## ordered AlAs0.5P0.5 [P3m1], (4,4) superlattice
r²SCAN results
directionally averaged hole effective mass (harmonic mean): 0.414 m_e

## InGaSbBi [R3m], (1,1) superlattice
GGA-PBEsol results
average volume per atom: 33 Å3/atom